Computed values

r2SCAN+rVV10 gives a Ge atom (bonded to 4 Cl, and to O of the surface) of intact adsorbed GeCl4 on Ir(111)-(2×2)-O (θ = 1/4, fcc sites) (surface coverage 0.98 nm⁻²) (remark: at best metastable, as a reacted form is lower) a shortest bond length Ge-Cl of 2.16 Å, a longest bond length Ge-Cl of 2.46 Å, a bond length Ge-O (to the surface) of 1.93 Å and a height above the adsorbate-free surface's top heavy atom of 2.0 Å. rev-vdW-DF2 predicts that SiH3F(ads) → SiH3(ads) + F(ads) on NiSi(010) (Ni/Si termination, b < a < c) (remark: not checked against measurements; a pose with a barely broken bond is lower) has a reaction energy (each species adsorbed separately) of -0.46 eV. DFT (LDA) gives (Na, Y) co-doped layered hexagonal ZnO with 8.33% Na and 8.33% Y on the cation sites, layers held flat (unstressed, disorder represented by a single Zn40Na4Y4O48 quasirandom cell) (remark: not checked against measurements) a lattice constant a of 3.439 Å and a lattice constant c of 4.477 Å. DFT (r2SCAN) gives an Nb atom occupying an Ru site in amorphous Ru50Ti50 (mean across local environments, one per site) (remark: this method missed its lab check; a learned potential made the glass; only 2 sites gave a value; sites were chosen for an easy hop of the host's atom) an activation energy of the vacancy hop relative to Ru's own (barrier difference less binding) of 0.04 eV. rev-vdW-DF2 gives the band of the antisymmetric deformation of CH3 bonded to N (mixed with the umbrella of CH3 bonded to N; 12 modes per cell) at the reacting site after the step Ge-H* + Hf(NMe2)4 → Ge-Hf(NMe2)3* + HNMe2 on H–Ge(111) (one Ge–H bond per surface Ge) (1.2 nm² surface cell) (remark: not checked against measurements; the product may have lower forms) an infrared intensity (per cell, field normal to the surface) of 17 km/mol. PBEsol on rescaled r2SCAN geometries predicts that S trapped at a vacancy of O in IrO2 in P42/mnm (remark: not checked against measurements) has a log10 of the vacancies per host atom needed to trap half of the S (100 °C) of -69.4, a log10 of the vacancies per host atom needed to trap half of the S (400 °C) of -38.5 and a log10 of the vacancies per host atom needed to trap half of the S (800 °C) of -24.2. DFT (r2SCAN) gives an O atom (bonded to 3 Ga; 3.43 Å from the defect) at an O vacancy (charge +2; the missing O was bonded to 3 Ga; nearest metals Ga at 1.8 Å, Ga at 2.4 Å, Ga at 2.6 Å, Ga at 2.9 Å and Ga at 3.3 Å) in amorphous Ga-Zn oxide (Ga:Zn = 5:1) (remark: such values missed their lab check; a learned potential made the glass; includes a lasting rearrangement of the glass) a quadrupole coupling C_Q of ¹⁷O of 5.19 MHz and a field-gradient asymmetry η of 0.49. PW6B95-D3(BJ)//ωB97X-D3(BJ) gives the product complex of the gas-phase ligand exchange Mo((CH3)3CN)2(N(CH3)2)2 + SiH2Cl2 → MoH((CH3)3CN)2(N(CH3)2) + SiHCl2N(CH3)2 (multiplicity: singlet) (remark: not checked against measurements) an enthalpy at 298 K relative to the separated reactants of -65.1 kJ/mol. r2SCAN+rVV10//rev-vdW-DF2 gives atomic O adsorbed on Ni-terminated δ-Ni2Si(100) (axes b < a < c) precovered with 5.7 CO per nm² (1.05 nm² cell) (remark: the same calculation in rev-vdW-DF2 missed its lab check on clean surfaces) a formation energy (against H2O(g) and H2(g)) of -0.32 eV and a change in adsorption energy from the clean surface (positive if weaker) of 0.03 eV. r2SCAN-D4//ωB97X-D3(BJ) predicts that the gas-phase dissociative electron attachment e⁻ + Si(GeH3)(NMe2)3 → Si(NMe2)3⁻ + GeH3 (remark: not checked against measurements) has a thermochemical threshold energy at 0 K of 2.10 eV. ωB97M-V//ωB97X-D3(BJ) gives the gas-phase ligand exchange MoHCp(CO)3 + Al(CH3)3 → MoH(CH3)(CO)3 + Al(CH3)2Cp (remark: not checked against measurements) a reaction enthalpy at 298 K of 256.5 kJ/mol, a Gibbs energy of reaction at 100 °C and 1 bar of 245.8 kJ/mol, a Gibbs energy of reaction at 200 °C and 1 bar of 242.4 kJ/mol, a Gibbs energy of reaction at 300 °C and 1 bar of 238.9 kJ/mol and a Gibbs energy of reaction at 400 °C and 1 bar of 235.3 kJ/mol. r2SCAN ΔSCF gives the S-Ti pair (SO–TiHf) in monoclinic hafnium oxide in P21/c (charge 0, on the O site with 4 Hf at 2.14 to 2.25 Å, atom: Ti with 5 O at 1.82 to 2.48 Å and 1 S at 2.29 Å, part of the defect) (remark: such values missed their lab check, which had only other elements) a core-level Ti 2p binding-energy shift (relative to Ti on Hf's site at charge 0) of -0.72 eV, an initial-state part of the Ti 2p shift (relative to Ti on Hf's site at charge 0) of -0.80 eV and a final-state (screening) part of the Ti 2p shift (relative to Ti on Hf's site at charge 0) of 0.08 eV. ωB97M-V//r2SCAN+rVV10 predicts that the ligand transfer F* + Ga(CH3)3 → CH3* + GaF(CH3)2, which hands CH3 to a top Mg atom (originally bonded to 5 F) on (110) facet of MgF2 (1.58 nm² supercell) (remark: not checked against measurements; the ligand ends on another atom) has a reaction energy (from the separated reactants to the separated products) of 1.65 eV. hybrid DFT (HSE06) gives Sn on Se's site in rock-salt PbSe in Fm-3m (with the pure elements as reservoirs) (remark: a lower state may be missing; not checked against measurements) a formation energy with Fermi level in mid gap of 3.00 eV, a most stable charge with Fermi level in mid gap of -2 e and a formation energy with Fermi level at valence band top (charge -2) of 3.72 eV. ωB97X-D3(BJ) gives an intermediate formed when Hf(CH3O)2(CH3)2 undergoes gas-phase ligand exchange with Al(CH3)3 to yield Hf(CH3O)(CH3)3 and Al(CH3O)(CH3)2 (singlet, with both the reactant and the product bonds) a Hf-O distance (bond that the reaction breaks) of 2.10 Å, a Hf-O Mayer bond order (bond that the reaction breaks) of 0.58, a Al-C distance (bond that the reaction breaks) of 2.05 Å, a Al-C Mayer bond order (bond that the reaction breaks) of 0.77, a Hf-C distance (bond that the reaction forms) of 2.55 Å and a Hf-C Mayer bond order (bond that the reaction forms) of 0.36. r2SCAN+rVV10 gives SiH2Cl2 adsorbed on fluorinated α-Al2O3(1-102), with 8.2 terminal F and 8.2 bridging F per nm² (coverage 0.82 per nm², intact) (remark: not checked against measurements; the surface is metastable, as it has a lower form) an adsorption energy (negative if bound) of -0.32 eV. LC-ωPBE-D3(BJ)/SMD//B3LYP-D4 predicts that the cleavage of the Si(OH)2-O Si-O bond in ring Si(OH)2O(SiH2O) (strained-SiO2 cluster model) by HF in the presence of HCl, in water (reactants plus 3 explicit H2O, preformed etchant complex conc. 1 M, associative mechanism) (remark: this method missed its lab check) has a Gibbs energy of the reactant complex relative to the separated reactants (25 °C) of 16.7 kJ/mol, a Gibbs energy of the first transition state relative to the separated reactants (Si-F forms, 25 °C) of 31.3 kJ/mol and a Gibbs energy of the product complex relative to the separated reactants (25 °C) of -102.6 kJ/mol. HSE06 ΔSCF predicts that an Al atom (bonded to 4 O at 1.76 to 1.84 Å; 3.2 Å from the defect's centre; 4.8 Å into the amorphous Al2O3 from the interface at the Ga face (0001) of GaN) at interstitial H (charge +1; 2.6 Å into the amorphous Al2O3 from the interface at the Ga face (0001) of GaN) in a stack of Al2O3 on (0001)-oriented GaN (remark: atoms' shifts narrowly missed their lab check; one small model of the interface; the glass has partly ordered; the frozen core made Al's shifts 12% off in test molecules) has a core-level Al 2p binding-energy shift (relative to the mean line inside the amorphous Al2O3 without the defect) of 0.71 eV. DFT (r2SCAN) predicts that heavily fluorine-doped GaN (P63mc, 6.25% of the nitrogen replaced, 2.7×10²¹ dopant atoms/cm³) (neutral dopant superlattice, lattice fixed at the undoped r2SCAN value, C_s site, without SOC) (remark: not checked against measurements; another form is close in energy, and other methods may prefer it) has a shift of the valence band edge on doping (aligned at the host's cores) of -0.137 eV, a spectral weight kept by the valence band edge of 82 % and a share of the valence band edge on F of 0.5 %. r2SCAN+rVV10 gives the band of the antisymmetric N-H stretch of weakly hydrogen-bonded NH2 bonded to Si (5 modes per cell) at the reacting site after the step N-H* + MoF6 → N-MoF5* + HF on β-Si3N4(0001) with 6.0 NH2 and 6.0 NH per nm² (1.5 nm² cell) (remark: such values missed their lab check in r2SCAN+rVV10; other bonds also changed, which the equation doesn't show; the product may have lower forms) a harmonic wavenumber (intensity-weighted mean) of 3609 cm-1 and a harmonic wavenumber with D in place of H of 2659 cm-1. PBEsol at r2SCAN's lattice predicts that Si substituting for In (SiIn) in CuAu-type In0.5Ga0.5As (In and Ga in alternate (001) planes (the real alloy is mostly random), charge +1, D2d symmetry, local vibrational mode: the 2nd highest of 2, 2-fold degenerate) has a harmonic wavenumber (64-site cell, one k-point) of 345 cm-1. r2SCAN+rVV10 on r2SCAN geometries predicts that cleavage through a sheet of Al on Ti sites in the (100) plane of TiN in Fm-3m (2.79 Al per nm² or 1 per 4 primitive cells of the plane, neutral cell, cut between atomic planes 2.12 Å apart, with Ti and N outermost on both sides) (remark: not checked against measurements) has a change in the rigid work of separation per Al atom (from the pure crystal's) of -0.07 eV, a peak traction (in rigid separation, estimated at r2SCAN's peak opening) of 33.8 GPa and a relative change in the peak traction (from the pure crystal's, estimated at r2SCAN's peak opening) of -0.5 %. PBEsol on rescaled r2SCAN geometries predicts that a free-standing 0.63 nm diameter [110] nanowire of Al3Ru2 in I4/mmm (10-atom Al6Ru4 repeat unit) has a largest atomic magnetic moment of 0.29 μB, a lowest atomic magnetic moment (negative if opposed to the largest) of 0.00 μB and a net sum of the atomic magnetic moments (per 10-atom cell) of 1.16 μB. LC-ωPBE-D3(BJ)/SMD//B3LYP-D4 predicts that Si-O bond breaking in Si(CH2Cl)(CH3)2-OSiH3 by water attack in aqueous solution, as a cluster model of a silylated oxide or low-k film (extra explicit H2O: 3, medium: pure water, path: associative, not the lowest found) (remark: this method missed its lab check) has a Gibbs energy barrier at 25 °C (largest rise from the reactants or any minimum reached first) of 138.8 kJ/mol. RPBE//r2SCAN+rVV10 predicts that the etch step (*C)3CH + F(g) → (*C)3C• + HF(g) (F• taking H) on diamond(111):H, one H on each outermost C (0.88 nm² supercell) (remark: not checked against measurements; its electronic state is in doubt; the gas has taken charge in one state, which semilocal DFT tends to put too low) has an adsorption energy before reaction (negative if bound) of -1.67 eV. hybrid DFT (HSE06) predicts that the O-Sc pair (OC–ScSi) in 4H-silicon carbide in P63mc (hk configuration, C(h) and Si(k) sites, total magnetic moment 0 μ_B for q = +1 and 1 μ_B for q = 0) (remark: such values missed their lab check) has a relaxation energy (charge +1, from the geometry of charge 0) of 1.10 eV, a Huang Rhys factor (charge +1, from the geometry of charge 0) of 24, an effective phonon energy (charge +1, along the +1/0 configuration coordinate) of 44 meV, an effective phonon energy (charge 0, along the +1/0 configuration coordinate) of 38 meV and an emission width at 0 K (hole capture at charge 0) of 0.43 eV. TASK on r2SCAN geometries gives ZnO (space group P6_3mc) doped with 5.9×10²⁰ cm⁻³ of Y replacing 1.39% of the Zn atoms (periodically repeated neutral dopants, lattice constants fixed at the undoped r2SCAN values, no SOC) (remark: not checked against measurements) a shift on doping of the lowest level into which the valence band edge splits of -0.265 eV, a spectral weight of the lowest level into which the valence band edge splits of 10 %, a shift on doping of the second-lowest level into which the valence band edge splits of 0.019 eV and a spectral weight of the second-lowest level into which the valence band edge splits of 85 %. r2SCAN+rVV10//rev-vdW-DF2 gives Al(Me-amd)(C2H5) adsorbed on Al/Cu-terminated η2-CuAl(001) (axes b < c < a) (Me-amd: N,N'-dimethylacetamidinate) (remark: the same calculation in rev-vdW-DF2 missed its lab check) a formation energy (against Al(s), CH4(g), NH3(g) and H2(g)) of 3.28 eV. ωB97M(2) with measured sublimation enthalpies gives the reaction 1/2 [Cu(iPr-amd)]2(g) + [Al(CH3)2Cl]2(g) → Cu(s) + Al(iPr-amd)Cl2(g) + Al(CH3)3(g) + CH3(g) (iPr-amd: N,N'-diisopropylacetamidinate) (remark: the same calculation in ωB97M-V missed its lab check) a reaction enthalpy at 298 K of 1.38 eV. ωB97M-V/SMD//B3LYP-D4 predicts that Si-N bond breaking by aqueous NH4⁺/HF2⁻ etchant in the Si nitride model cluster Si(NH2)2(OH)-N(SiH3)2 (reactants plus 3 explicit H2O, preformed etchant complex conc. 1 M, associative mechanism) (remark: this method missed its lab check) has a Gibbs energy of the reactant complex relative to the separated reactants (25 °C) of 7.8 kJ/mol, a Gibbs energy of the first transition state relative to the separated reactants (Si-F forms, 25 °C) of 32.1 kJ/mol, a Gibbs energy of the first intermediate relative to the separated reactants (adduct, 25 °C) of -24.2 kJ/mol, a Gibbs energy of the second transition state relative to the separated reactants (2 H transfers, 25 °C) of 24.5 kJ/mol, a Gibbs energy of the second intermediate relative to the separated reactants (adduct, 25 °C) of -21.1 kJ/mol and a Gibbs energy of the third transition state relative to the separated reactants (Si-F forms, 25 °C) of 17.8 kJ/mol. rev-vdW-DF2 gives H2(ad) → 2 H(ad) on the dmpd-precovered Ru(10-15) surface, 1.8 dmpd per nm² (1.69 nm² cell, dmpd: 2,4-dimethylpentadienyl) (remark: this method missed its lab check on clean surfaces' barriers; the clean surface's cell may differ in width) an energy of the transition state less that on the clean surface, both relative to the gas of -0.04 eV. PBE0-D3(BJ) on r2SCAN+rVV10 geometries predicts that the reaction Si-N + CH3OH → Si-OCH3 + H-N of one molecule with one Si-N bond in amorphous Si2N2O network (arithmetic mean across 3 typical bonds) (remark: barely checked against measurements; a learned potential made the glass; probably about 0.2 eV too low, to judge by coupled cluster on molecules; at some sites the attacked bond doesn't fully break; at some sites it includes the molecule's move from another atom, where it may react more easily) has an activation barrier (from the molecule's lowest state beside the bond) of 1.96 eV.